First-principles data

Q: What does PBEsol on HSE06 geometries give for a complex of an interstitial oxygen atom and a phosphorus-on-silicon substitution (O_i–P_Si) in 4H-SiC in No. 186 (4H polytype, charge 0, spin 1/2, on the hexagonal site of Si, about Cs symmetry, nucleus: C with 4 Si at 1.88 to 1.90 Å, 3.52 Å from the atom with the most spin, mean of 2 alike) (remark: this charge is never the stable one)?
A: The A_iso(¹³C) is 25.0 MHz, the b(¹³C) (where A∥ = a + 2b) is 0.24 MHz and the spin density integrated over the atom's Voronoi cell is 0.006 electrons.